PET-MAD-S 1.6 (machine-learned potential) predicts that tetragonal YLuCl5F in I4mm (remark: doubtful: the cell and its end members may not have kept one structure) has an enthalpy of mixing ΔH_mix from the Fm-3m end members YLuF6 and YLuCl6 of 11.70 meV/atom.